crystal; space group; theory; barium 5d density of states at the Fermi energy per eV per barium atom; bismuth 6s density of states at the Fermi energy per eV per bismuth atom; bismuth 6p density of states at the Fermi energy per eV per bismuth atom; ruthenium 4d density of states at the Fermi energy per eV per ruthenium atom; oxygen 2p density of states at the Fermi energy per eV per oxygen atom
Ba3Bi2RuO9; P-3c1; r2SCAN meta-GGA; 0.007; 0.20; 0.060; 0.19; 0.13